Relaxed structures from a DFT study of In at the Σ7 (111) twist grain boundary in fcc Cu

They can include metastable forms and reference structures, such as a clean host or a free molecule. Learned potentials proposed many of the starting structures, and made any amorphous part.

A periodic cell (Cu272In), relaxed in r2SCAN with the first 42 atoms held:
273
Lattice="10.0342 5.7932 0 -10.0342 5.7932 0 0.9193 1.8469 27.0566" pbc="T T T"
Cu -2.649 2.04 0.041
Cu -4.966 2.892 0.038
Cu 1.723 2.892 0.038
Cu -0.711 3.716 0.015
Cu 5.978 3.716 0.015
Cu -7.898 6.226 0.034
Cu -1.209 6.226 0.034
Cu 5.481 6.226 0.034
Cu -5.994 7.833 0.041
Cu 0.696 7.833 0.041
Cu -1.621 8.685 0.038
Cu 2.634 9.509 0.015
Cu -0.296 1.278 0.087
Cu -3.052 4.601 0.088
Cu 3.637 4.601 0.088
Cu -5.489 5.315 0.107
Cu 1.201 5.315 0.107
Cu 7.89 5.315 0.107
Cu -3.64 7.071 0.087
Cu 3.049 7.071 0.087
Cu 0.293 10.394 0.088
Cu 1.228 2.668 24.914
Cu -2.705 5.989 24.91
Cu 3.984 5.988 24.91
Cu -4.551 7.746 24.891
Cu 2.138 7.746 24.891
Cu 8.828 7.746 24.891
Cu -2.117 8.461 24.914
Cu 4.572 8.461 24.914
Cu 0.64 11.782 24.91
Cu 3.565 3.552 24.982
Cu -0.69 4.374 24.962
Cu -5.063 5.232 24.956
Cu 1.626 5.232 24.956
Cu -6.964 6.836 24.963
Cu -0.274 6.836 24.963
Cu 6.415 6.836 24.963
Cu 0.22 9.345 24.982
Cu 6.91 9.345 24.982
Cu -4.034 10.167 24.962
Cu 2.655 10.167 24.962
Cu -1.718 11.024 24.956
Cu 2.639 1.787 2.116
Cu 0.257 2.632 2.107
Cu -2.133 3.436 2.105
Cu 4.557 3.435 2.106
Cu -4.516 4.266 2.131
Cu 2.175 4.265 2.131
Cu -6.935 5.098 2.113
Cu -0.245 5.097 2.112
Cu 6.445 5.098 2.113
Cu -9.31 5.943 2.127
Cu -2.621 5.943 2.128
Cu 4.07 5.943 2.127
Cu -5.016 6.751 2.131
Cu 1.673 6.75 2.13
Cu 8.363 6.751 2.129
Cu -0.707 7.579 2.117
Cu 5.983 7.581 2.115
Cu -3.089 8.425 2.11
Cu 3.6 8.426 2.108
Cu 1.211 9.228 2.104
Cu -1.172 10.058 2.132
Cu 1.21 1.516 4.175
Cu -1.176 2.341 4.172
Cu -3.564 3.165 4.177
Cu 3.127 3.163 4.178
Cu -5.959 3.999 4.177
Cu 0.733 3.996 4.175
Cu -1.661 4.821 4.176
Cu 5.03 4.82 4.175
Cu 2.644 5.649 4.182
Cu 9.331 5.649 4.182
Cu -4.047 5.651 4.187
Cu -6.438 6.475 4.181
Cu 0.25 6.474 4.179
Cu 6.94 6.476 4.177
Cu -2.136 7.309 4.18
Cu 4.555 7.311 4.175
Cu -4.521 8.133 4.178
Cu 2.167 8.133 4.173
Cu -0.221 8.955 4.178
Cu -2.614 9.79 4.179
Cu 1.683 10.614 4.173
Cu -0.22 1.236 6.23
Cu -2.606 2.064 6.233
Cu 1.693 2.886 6.234
Cu -0.697 3.72 6.235
Cu -3.088 4.545 6.24
Cu 3.603 4.542 6.237
Cu -5.477 5.373 6.244
Cu 1.215 5.371 6.238
Cu 7.899 5.373 6.239
Cu -7.867 6.197 6.234
Cu -1.177 6.199 6.24
Cu 5.512 6.201 6.233
Cu -3.566 7.029 6.244
Cu 3.124 7.029 6.233
Cu -5.952 7.854 6.243
Cu 0.734 7.852 6.237
Cu -1.656 8.682 6.241
Cu 5.035 8.685 6.235
Cu -4.045 9.512 6.242
Cu 2.643 9.511 6.234
Cu 0.252 10.336 6.234
Cu 0.258 2.613 8.29
Cu -2.124 3.445 8.298
Cu 4.556 3.439 8.31
Cu -4.517 4.263 8.303
Cu 2.17 4.252 8.291
Cu -6.906 5.093 8.299
Cu -0.211 5.099 8.3
Cu 6.469 5.1 8.303
Cu -2.606 5.924 8.3
Cu 4.083 5.921 8.288
Cu -4.993 6.75 8.31
Cu 1.696 6.751 8.296
Cu 8.389 6.755 8.291
Cu -7.384 7.568 8.299
Cu -0.697 7.577 8.304
Cu 6.004 7.581 8.285
Cu -3.092 8.41 8.306
Cu 3.601 8.409 8.292
Cu 1.204 9.237 8.292
Cu -1.183 10.059 8.299
Cu 0.734 11.716 8.285
Cu 1.205 1.508 10.34
Cu 2.643 5.597 10.323
Cu 4.594 7.309 10.316
Cu 2.148 8.162 10.34
Cu 1.696 10.625 10.342
Cu -0.693 11.427 10.343
Cu -1.17 2.343 10.363
Cu 3.117 3.128 10.374
Cu -3.543 3.156 10.364
Cu 0.734 3.981 10.358
Cu -1.632 4.826 10.353
Cu 5.043 4.817 10.366
Cu -4.033 5.628 10.36
Cu -6.412 6.464 10.371
Cu 0.275 6.48 10.37
Cu 6.988 6.478 10.352
Cu -2.141 7.311 10.354
Cu -4.528 8.133 10.382
Cu -0.237 8.954 10.369
Cu -2.615 9.789 10.37
Cu 4.088 9.786 10.366
Cu 1.635 2.876 12.445
Cu -0.69 3.708 12.449
Cu 3.671 4.407 12.433
Cu -3.004 4.519 12.408
Cu 5.637 6.218 12.379
Cu -7.863 6.273 12.381
Cu -1.188 6.252 12.383
Cu -3.6 6.972 12.398
Cu 9.778 6.972 12.385
Cu 5.076 8.743 12.437
Cu 2.663 9.619 12.448
Cu 0.317 10.317 12.396
Cu 1.152 5.299 12.458
Cu 7.958 5.33 12.457
Cu -5.439 5.359 12.467
In 3.112 6.978 12.514
Cu -5.945 7.822 12.479
Cu 0.656 7.888 12.477
Cu 7.449 7.86 12.471
Cu -1.71 8.68 12.456
Cu -4.01 9.506 12.455
Cu 0.248 1.62 14.642
Cu 2.618 2.383 14.592
Cu -1.757 3.237 14.592
Cu 0.672 4.05 14.58
Cu -3.681 4.934 14.631
Cu -5.521 6.57 14.603
Cu 1.146 6.562 14.618
Cu 7.853 6.564 14.584
Cu -3.096 7.421 14.65
Cu -0.735 8.178 14.611
Cu 5.961 8.164 14.611
Cu -5.099 9.038 14.589
Cu 1.601 9.032 14.593
Cu -2.672 9.864 14.57
Cu 4.023 9.855 14.578
Cu -0.33 10.728 14.63
Cu 3.008 4.936 14.67
Cu -1.25 5.659 14.658
Cu 5.427 5.674 14.675
Cu 2.098 11.456 14.652
Cu 3.604 7.437 14.882
Cu -0.287 2.979 16.673
Cu 2.101 3.782 16.679
Cu -2.207 4.615 16.69
Cu 4.489 4.621 16.706
Cu 0.208 5.442 16.682
Cu 6.912 5.448 16.676
Cu -6.477 5.462 16.677
Cu -4.096 6.29 16.685
Cu 9.284 6.291 16.681
Cu -8.39 7.106 16.686
Cu -1.7 7.1 16.693
Cu -6.007 7.939 16.679
Cu 0.686 7.934 16.687
Cu 7.378 7.93 16.684
Cu -3.626 8.779 16.67
Cu 3.048 8.813 16.748
Cu -1.236 9.581 16.668
Cu 5.444 9.575 16.67
Cu 1.141 10.42 16.692
Cu 2.577 6.275 16.755
Cu 5.021 7.094 16.771
Cu 1.156 2.699 18.746
Cu -3.145 3.521 18.749
Cu -0.755 4.353 18.747
Cu 5.944 4.358 18.747
Cu -5.048 5.183 18.743
Cu -2.662 6.008 18.749
Cu -6.96 6.843 18.749
Cu -4.571 7.671 18.742
Cu 8.809 7.666 18.747
Cu -2.183 8.493 18.741
Cu 0.205 9.318 18.75
Cu -1.696 10.973 18.744
Cu 3.546 3.525 18.754
Cu 1.634 5.173 18.767
Cu 4.03 6.005 18.785
Cu -0.269 6.833 18.751
Cu 6.436 6.831 18.775
Cu 2.113 7.671 18.776
Cu 4.506 8.498 18.773
Cu 2.591 10.167 18.77
Cu 0.684 11.807 18.751
Cu -1.706 3.252 20.813
Cu 0.685 4.085 20.817
Cu -3.613 4.911 20.814
Cu 3.076 4.908 20.829
Cu -1.227 5.734 20.813
Cu 5.468 5.732 20.826
Cu -5.528 6.572 20.808
Cu 1.159 6.568 20.822
Cu 7.858 6.567 20.819
Cu -3.136 7.395 20.803
Cu 3.553 7.395 20.825
Cu 10.242 7.395 20.809
Cu -7.442 8.225 20.817
Cu -0.75 8.222 20.814
Cu 5.941 8.223 20.826
Cu -5.047 9.048 20.812
Cu 1.641 9.051 20.824
Cu -2.652 9.88 20.808
Cu 4.036 9.886 20.82
Cu -0.264 10.704 20.816
Cu 2.119 11.536 20.82
Cu -0.252 2.993 22.864
Cu 2.13 3.824 22.893
Cu -2.169 4.627 22.885
Cu 4.522 4.626 22.891
Cu 0.21 5.472 22.88
Cu 6.905 5.471 22.88
Cu -4.095 6.303 22.863
Cu 2.592 6.302 22.871
Cu -8.39 7.113 22.871
Cu -1.701 7.111 22.867
Cu 4.991 7.11 22.875
Cu -6.013 7.956 22.882
Cu 0.675 7.955 22.886
Cu 7.367 7.954 22.886
Cu -3.595 8.787 22.861
Cu 3.095 8.79 22.869
Cu -1.212 9.617 22.888
Cu 5.477 9.619 22.892
Cu 1.177 10.422 22.89
Cu 3.558 11.269 22.879
Cu -0.748 12.095 22.867

A periodic cell (Cu272In), relaxed in r2SCAN with the first 42 atoms held:
273
Lattice="10.0342 5.7932 0 -10.0342 5.7932 0 0.9193 1.8469 27.0566" pbc="T T T"
Cu -2.649 2.04 0.041
Cu -4.966 2.892 0.038
Cu 1.723 2.892 0.038
Cu -0.711 3.716 0.015
Cu 5.978 3.716 0.015
Cu -7.898 6.226 0.034
Cu -1.209 6.226 0.034
Cu 5.481 6.226 0.034
Cu -5.994 7.833 0.041
Cu 0.696 7.833 0.041
Cu -1.621 8.685 0.038
Cu 2.634 9.509 0.015
Cu -0.296 1.278 0.087
Cu -3.052 4.601 0.088
Cu 3.637 4.601 0.088
Cu -5.489 5.315 0.107
Cu 1.201 5.315 0.107
Cu 7.89 5.315 0.107
Cu -3.64 7.071 0.087
Cu 3.049 7.071 0.087
Cu 0.293 10.394 0.088
Cu 1.228 2.668 24.914
Cu -2.705 5.989 24.91
Cu 3.984 5.988 24.91
Cu -4.551 7.746 24.891
Cu 2.138 7.746 24.891
Cu 8.828 7.746 24.891
Cu -2.117 8.461 24.914
Cu 4.572 8.461 24.914
Cu 0.64 11.782 24.91
Cu 3.565 3.552 24.982
Cu -0.69 4.374 24.962
Cu -5.063 5.232 24.956
Cu 1.626 5.232 24.956
Cu -6.964 6.836 24.963
Cu -0.274 6.836 24.963
Cu 6.415 6.836 24.963
Cu 0.22 9.345 24.982
Cu 6.91 9.345 24.982
Cu -4.034 10.167 24.962
Cu 2.655 10.167 24.962
Cu -1.718 11.024 24.956
Cu 2.639 1.788 2.117
Cu 0.257 2.634 2.107
Cu -2.132 3.438 2.106
Cu 4.558 3.436 2.106
Cu -4.515 4.269 2.132
Cu 2.175 4.266 2.13
Cu -6.934 5.1 2.112
Cu -0.245 5.1 2.112
Cu 6.446 5.1 2.113
Cu -9.311 5.944 2.126
Cu -2.62 5.945 2.13
Cu 4.07 5.945 2.125
Cu -5.016 6.752 2.132
Cu 1.673 6.752 2.128
Cu 8.363 6.753 2.13
Cu -0.707 7.582 2.118
Cu 5.984 7.583 2.115
Cu -3.089 8.427 2.111
Cu 3.601 8.428 2.106
Cu 1.211 9.231 2.104
Cu -1.172 10.061 2.132
Cu 1.21 1.517 4.176
Cu -1.174 2.345 4.174
Cu -3.561 3.169 4.177
Cu 3.127 3.164 4.177
Cu -5.957 4.002 4.175
Cu 0.733 3.999 4.175
Cu -1.659 4.825 4.178
Cu 5.03 4.823 4.172
Cu -4.045 5.654 4.189
Cu 2.644 5.652 4.178
Cu 9.331 5.655 4.184
Cu -6.439 6.477 4.183
Cu 0.25 6.478 4.178
Cu 6.942 6.48 4.178
Cu -2.135 7.314 4.182
Cu 4.556 7.314 4.171
Cu -4.521 8.136 4.18
Cu 2.167 8.137 4.169
Cu -0.221 8.961 4.178
Cu -2.614 9.794 4.181
Cu 1.682 10.618 4.172
Cu -0.22 1.241 6.239
Cu -2.602 2.07 6.236
Cu 1.69 2.887 6.232
Cu -0.695 3.724 6.24
Cu 3.602 4.544 6.229
Cu -3.085 4.55 6.243
Cu -5.476 5.377 6.245
Cu 1.213 5.375 6.232
Cu 7.901 5.38 6.244
Cu -7.869 6.202 6.239
Cu -1.175 6.206 6.242
Cu 5.516 6.205 6.227
Cu -3.565 7.034 6.246
Cu 3.125 7.035 6.221
Cu -5.953 7.857 6.245
Cu 0.733 7.861 6.232
Cu -1.655 8.689 6.245
Cu 5.039 8.69 6.229
Cu -4.045 9.517 6.243
Cu 2.643 9.519 6.228
Cu 0.251 10.345 6.236
Cu 0.258 2.617 8.302
Cu 4.556 3.444 8.308
Cu -2.123 3.45 8.306
Cu -4.515 4.269 8.302
Cu 2.167 4.251 8.277
Cu -6.907 5.103 8.301
Cu -0.21 5.105 8.305
Cu 6.474 5.106 8.303
Cu -2.604 5.93 8.302
Cu 4.086 5.926 8.266
Cu -4.992 6.756 8.311
Cu 1.694 6.758 8.276
Cu 8.389 6.76 8.307
Cu -7.385 7.575 8.305
Cu -0.693 7.584 8.308
Cu 6.008 7.587 8.281
Cu -3.09 8.415 8.309
Cu 3.603 8.42 8.27
Cu 1.203 9.251 8.284
Cu -1.179 10.066 8.307
Cu 0.734 11.724 8.3
Cu 2.646 5.6 10.277
Cu 4.579 7.322 10.285
Cu 2.15 8.173 10.303
Cu 1.211 1.517 10.362
Cu -1.17 2.351 10.38
Cu 3.124 3.148 10.377
Cu -3.55 3.161 10.37
Cu 0.741 3.991 10.366
Cu -1.63 4.835 10.362
Cu 5.048 4.834 10.351
Cu -4.029 5.636 10.36
Cu -6.408 6.48 10.374
Cu 0.293 6.485 10.374
Cu 6.975 6.485 10.369
Cu -2.131 7.313 10.358
Cu -4.521 8.145 10.383
Cu -0.225 8.956 10.378
Cu -2.61 9.796 10.373
Cu 4.084 9.794 10.358
Cu 1.7 10.63 10.357
Cu -0.693 11.432 10.365
Cu 3.077 6.979 12.158
Cu -0.664 3.742 12.448
Cu -3.007 4.517 12.415
Cu 3.671 4.529 12.399
Cu -5.441 5.362 12.448
Cu -7.841 6.257 12.396
Cu -1.146 6.267 12.395
Cu 5.522 6.277 12.369
Cu -3.594 6.986 12.396
Cu 9.786 6.978 12.404
Cu -1.691 8.694 12.442
Cu 5.021 8.711 12.415
Cu 2.673 9.53 12.439
Cu 0.326 10.308 12.414
Cu 1.659 2.896 12.458
Cu 1.254 5.343 12.451
Cu 7.924 5.355 12.467
Cu -5.95 7.871 12.476
Cu 0.749 7.862 12.472
Cu 7.444 7.863 12.472
Cu -4.019 9.545 12.458
In 3.572 7.391 14.532
Cu 2.607 2.349 14.607
Cu -1.728 3.245 14.59
Cu 0.659 4.045 14.576
Cu -3.675 4.954 14.636
Cu 5.516 5.6 14.646
Cu 1.068 6.522 14.602
Cu -5.521 6.583 14.589
Cu 7.865 6.575 14.599
Cu -0.753 8.164 14.595
Cu 6.031 8.22 14.593
Cu -5.092 9.014 14.587
Cu 1.516 9.091 14.585
Cu -2.644 9.835 14.569
Cu 4.021 9.948 14.574
Cu -0.349 10.747 14.638
Cu 0.24 1.623 14.665
Cu 2.98 4.823 14.652
Cu -1.28 5.655 14.662
Cu -3.104 7.415 14.654
Cu 2.073 11.476 14.675
Cu -0.293 2.977 16.688
Cu 2.087 3.771 16.694
Cu -2.215 4.611 16.698
Cu 4.489 4.617 16.692
Cu 0.192 5.433 16.689
Cu 6.921 5.443 16.683
Cu -6.482 5.47 16.686
Cu -4.104 6.295 16.689
Cu 2.564 6.256 16.729
Cu 9.283 6.289 16.701
Cu -8.399 7.106 16.712
Cu -1.706 7.099 16.694
Cu 5.018 7.092 16.726
Cu -6.012 7.941 16.683
Cu 0.677 7.928 16.679
Cu 7.377 7.931 16.69
Cu -3.627 8.781 16.671
Cu 3.046 8.805 16.71
Cu -1.231 9.575 16.67
Cu 5.444 9.585 16.671
Cu 1.136 10.42 16.708
Cu 5.938 4.357 18.746
Cu -5.051 5.183 18.746
Cu -4.575 7.671 18.744
Cu -2.187 8.493 18.742
Cu 1.15 2.698 18.761
Cu -3.15 3.519 18.753
Cu 3.542 3.528 18.754
Cu -0.761 4.351 18.756
Cu 1.629 5.175 18.765
Cu -2.666 6.008 18.752
Cu 4.025 6.007 18.764
Cu -6.962 6.843 18.758
Cu -0.274 6.833 18.751
Cu 6.425 6.83 18.763
Cu 2.113 7.668 18.757
Cu 8.804 7.664 18.758
Cu 4.502 8.493 18.754
Cu 0.203 9.313 18.753
Cu 2.593 10.158 18.761
Cu -1.698 10.969 18.751
Cu 0.681 11.803 18.766
Cu -1.708 3.251 20.818
Cu 0.684 4.087 20.82
Cu -3.614 4.909 20.816
Cu 3.074 4.91 20.824
Cu -1.229 5.735 20.816
Cu 5.462 5.732 20.82
Cu -5.529 6.569 20.812
Cu 1.158 6.57 20.817
Cu 7.85 6.565 20.818
Cu -3.139 7.394 20.806
Cu 3.551 7.394 20.816
Cu 10.239 7.393 20.817
Cu -7.443 8.225 20.822
Cu -0.753 8.222 20.815
Cu 5.936 8.22 20.821
Cu -5.051 9.047 20.813
Cu 1.64 9.048 20.819
Cu -2.657 9.879 20.81
Cu 4.035 9.881 20.815
Cu -0.267 10.701 20.822
Cu 2.119 11.53 20.822
Cu -0.253 2.994 22.867
Cu 2.13 3.824 22.893
Cu -2.17 4.627 22.887
Cu 4.52 4.626 22.889
Cu 0.21 5.474 22.881
Cu 6.901 5.471 22.88
Cu -4.096 6.302 22.864
Cu 2.592 6.302 22.869
Cu -8.39 7.111 22.873
Cu -1.702 7.111 22.869
Cu 4.988 7.109 22.872
Cu -6.014 7.955 22.883
Cu 0.674 7.956 22.885
Cu 7.364 7.954 22.886
Cu -3.597 8.787 22.862
Cu 3.094 8.788 22.866
Cu -1.215 9.617 22.889
Cu 5.476 9.617 22.891
Cu 1.176 10.421 22.89
Cu 3.558 11.266 22.88
Cu -0.752 12.094 22.868

A periodic cell (Cu272In), relaxed in r2SCAN with the first 42 atoms held:
273
Lattice="10.0342 5.7932 0 -10.0342 5.7932 0 0.9193 1.8469 27.0566" pbc="T T T"
Cu -2.649 2.04 0.041
Cu -4.966 2.892 0.038
Cu 1.723 2.892 0.038
Cu -0.711 3.716 0.015
Cu 5.978 3.716 0.015
Cu -7.898 6.226 0.034
Cu -1.209 6.226 0.034
Cu 5.481 6.226 0.034
Cu -5.994 7.833 0.041
Cu 0.696 7.833 0.041
Cu -1.621 8.685 0.038
Cu 2.634 9.509 0.015
Cu -0.296 1.278 0.087
Cu -3.052 4.601 0.088
Cu 3.637 4.601 0.088
Cu -5.489 5.315 0.107
Cu 1.201 5.315 0.107
Cu 7.89 5.315 0.107
Cu -3.64 7.071 0.087
Cu 3.049 7.071 0.087
Cu 0.293 10.394 0.088
Cu 1.228 2.668 24.914
Cu -2.705 5.989 24.91
Cu 3.984 5.988 24.91
Cu -4.551 7.746 24.891
Cu 2.138 7.746 24.891
Cu 8.828 7.746 24.891
Cu -2.117 8.461 24.914
Cu 4.572 8.461 24.914
Cu 0.64 11.782 24.91
Cu 3.565 3.552 24.982
Cu -0.69 4.374 24.962
Cu -5.063 5.232 24.956
Cu 1.626 5.232 24.956
Cu -6.964 6.836 24.963
Cu -0.274 6.836 24.963
Cu 6.415 6.836 24.963
Cu 0.22 9.345 24.982
Cu 6.91 9.345 24.982
Cu -4.034 10.167 24.962
Cu 2.655 10.167 24.962
Cu -1.718 11.024 24.956
Cu 2.629 1.79 2.117
Cu 0.246 2.634 2.108
Cu -2.144 3.436 2.105
Cu 4.547 3.437 2.108
Cu -4.525 4.267 2.131
Cu 2.164 4.267 2.134
Cu -6.943 5.1 2.111
Cu -0.254 5.098 2.112
Cu 6.434 5.099 2.112
Cu -9.32 5.946 2.125
Cu -2.63 5.944 2.126
Cu 4.059 5.944 2.13
Cu -5.025 6.753 2.13
Cu 1.664 6.751 2.131
Cu 8.351 6.752 2.128
Cu -0.716 7.58 2.115
Cu 5.972 7.581 2.117
Cu -3.098 8.427 2.108
Cu 3.591 8.427 2.109
Cu 1.203 9.229 2.104
Cu -1.181 10.06 2.13
Cu 1.191 1.521 4.175
Cu -1.198 2.343 4.173
Cu -3.585 3.167 4.178
Cu 3.107 3.166 4.183
Cu -5.976 4.001 4.175
Cu 0.712 3.999 4.18
Cu -1.68 4.82 4.173
Cu 5.01 4.823 4.179
Cu -4.063 5.653 4.183
Cu 2.624 5.652 4.189
Cu 9.312 5.653 4.178
Cu -6.455 6.48 4.178
Cu 0.232 6.474 4.179
Cu 6.918 6.478 4.178
Cu -2.154 7.31 4.175
Cu 4.534 7.313 4.181
Cu -4.539 8.136 4.178
Cu 2.15 8.134 4.174
Cu -0.238 8.957 4.173
Cu -2.633 9.792 4.175
Cu 1.666 10.617 4.168
Cu -0.251 1.242 6.229
Cu 1.663 2.892 6.243
Cu -0.73 3.719 6.239
Cu -3.117 4.546 6.24
Cu 3.573 4.546 6.246
Cu -5.498 5.379 6.236
Cu 1.185 5.373 6.247
Cu 7.871 5.378 6.232
Cu -7.892 6.206 6.227
Cu -1.207 6.195 6.232
Cu 5.482 6.204 6.241
Cu -3.591 7.032 6.242
Cu 3.094 7.033 6.244
Cu -5.979 7.858 6.245
Cu 0.707 7.853 6.232
Cu 7.391 7.86 6.236
Cu -1.683 8.682 6.23
Cu 5.004 8.689 6.242
Cu -4.072 9.515 6.242
Cu 2.619 9.515 6.229
Cu 0.228 10.339 6.222
Cu 0.217 2.618 8.3
Cu -2.172 3.445 8.305
Cu 4.523 3.445 8.31
Cu -4.553 4.27 8.303
Cu 2.134 4.265 8.309
Cu -6.926 5.106 8.277
Cu -0.253 5.094 8.304
Cu 6.437 5.104 8.302
Cu -2.645 5.922 8.3
Cu 4.043 5.928 8.302
Cu -5.025 6.758 8.308
Cu 1.656 6.755 8.309
Cu 8.339 6.764 8.286
Cu -7.419 7.579 8.304
Cu -0.738 7.562 8.281
Cu 5.95 7.583 8.304
Cu -3.123 8.412 8.303
Cu 3.56 8.416 8.305
Cu 1.176 9.233 8.276
Cu -1.215 10.058 8.274
Cu 0.701 11.724 8.266
Cu 1.161 1.515 10.344
Cu -0.281 8.912 10.301
Cu 1.694 10.629 10.278
Cu -0.752 11.445 10.293
Cu -1.228 2.354 10.37
Cu -3.614 3.158 10.377
Cu 3.08 3.151 10.38
Cu 0.697 3.99 10.371
Cu -1.684 4.824 10.363
Cu 5.006 4.83 10.357
Cu -4.078 5.638 10.366
Cu 2.609 5.638 10.362
Cu -6.449 6.482 10.374
Cu 0.23 6.469 10.372
Cu 6.914 6.489 10.366
Cu -2.187 7.303 10.356
Cu 4.499 7.315 10.359
Cu -4.565 8.143 10.381
Cu 2.115 8.149 10.379
Cu -2.646 9.788 10.361
Cu 4.049 9.794 10.366
Cu 0.284 10.283 12.17
Cu -3.071 4.515 12.409
Cu 3.615 4.506 12.401
Cu 1.19 5.347 12.445
Cu 7.851 5.358 12.427
Cu -7.925 6.247 12.375
Cu -1.218 6.261 12.396
Cu 5.465 6.265 12.391
Cu -3.653 6.988 12.411
Cu 3.028 6.986 12.41
Cu 9.717 6.981 12.372
Cu -1.729 8.685 12.45
Cu -4.067 9.534 12.438
Cu 2.633 9.548 12.439
Cu 1.605 2.883 12.457
Cu -0.712 3.739 12.457
Cu -5.503 5.354 12.466
Cu -6.001 7.852 12.479
Cu 0.695 7.861 12.47
Cu 7.378 7.872 12.469
Cu 4.949 8.686 12.453
In -0.264 10.723 14.531
Cu 0.295 1.713 14.619
Cu 2.653 2.402 14.595
Cu -1.737 3.244 14.597
Cu 0.715 4.092 14.568
Cu 3.056 4.938 14.646
Cu -5.454 6.582 14.595
Cu 1.219 6.553 14.582
Cu 7.811 6.611 14.591
Cu 3.652 7.397 14.646
Cu -0.709 8.079 14.598
Cu 5.972 8.198 14.6
Cu -5.081 9.028 14.588
Cu 1.704 8.965 14.604
Cu -2.717 9.821 14.57
Cu 4.075 9.849 14.576
Cu -3.636 4.937 14.658
Cu -1.214 5.638 14.665
Cu 5.463 5.661 14.664
Cu -3.062 7.392 14.658
Cu 2.253 11.488 14.673
Cu -0.255 3.003 16.675
Cu 2.133 3.792 16.668
Cu -2.169 4.621 16.709
Cu 4.519 4.613 16.696
Cu -6.42 5.446 16.699
Cu 6.935 5.445 16.68
Cu 0.248 5.462 16.677
Cu -4.065 6.289 16.706
Cu 2.628 6.295 16.688
Cu 9.306 6.326 16.723
Cu -8.364 7.108 16.687
Cu -1.677 7.092 16.709
Cu 5.029 7.098 16.698
Cu -5.987 7.929 16.68
Cu 0.716 7.933 16.683
Cu 7.396 7.943 16.691
Cu -3.611 8.765 16.681
Cu 3.117 8.77 16.685
Cu -1.225 9.554 16.711
Cu 5.491 9.58 16.686
Cu 1.219 10.408 16.734
Cu 1.182 2.702 18.741
Cu 3.568 3.523 18.748
Cu 5.964 4.356 18.749
Cu 1.668 5.185 18.743
Cu 2.143 7.67 18.748
Cu -3.115 3.527 18.763
Cu -0.723 4.365 18.752
Cu -5.018 5.179 18.762
Cu -2.639 6.01 18.767
Cu 4.055 6.009 18.752
Cu -6.94 6.833 18.751
Cu -0.246 6.841 18.753
Cu 6.45 6.834 18.753
Cu -4.556 7.667 18.753
Cu 8.831 7.68 18.758
Cu -2.17 8.49 18.76
Cu 4.536 8.489 18.753
Cu 0.228 9.317 18.763
Cu 2.631 10.145 18.766
Cu -1.677 10.977 18.756
Cu 0.71 11.804 18.763
Cu -1.684 3.258 20.82
Cu 0.709 4.088 20.81
Cu -3.594 4.911 20.828
Cu 3.094 4.911 20.816
Cu -1.208 5.737 20.819
Cu 5.482 5.735 20.815
Cu -5.514 6.568 20.815
Cu 1.178 6.569 20.811
Cu 7.87 6.571 20.816
Cu -3.124 7.395 20.815
Cu 3.57 7.394 20.809
Cu 10.261 7.396 20.811
Cu -7.425 8.222 20.814
Cu -0.736 8.223 20.822
Cu 5.958 8.222 20.821
Cu -5.033 9.049 20.814
Cu 1.658 9.046 20.821
Cu -2.638 9.883 20.816
Cu 4.055 9.878 20.82
Cu -0.249 10.704 20.826
Cu 2.137 11.527 20.821
Cu -0.24 2.995 22.865
Cu 2.141 3.824 22.889
Cu -2.158 4.628 22.891
Cu 4.529 4.628 22.887
Cu 0.222 5.473 22.878
Cu 6.911 5.474 22.88
Cu -4.089 6.303 22.868
Cu 2.602 6.302 22.864
Cu -8.38 7.111 22.871
Cu -1.693 7.111 22.872
Cu 4.998 7.111 22.87
Cu -6.005 7.956 22.882
Cu 0.684 7.954 22.884
Cu 7.375 7.956 22.885
Cu -3.588 8.789 22.865
Cu 3.103 8.786 22.866
Cu -1.205 9.618 22.893
Cu 5.486 9.617 22.894
Cu 1.186 10.42 22.891
Cu 3.566 11.265 22.881
Cu -0.742 12.096 22.868
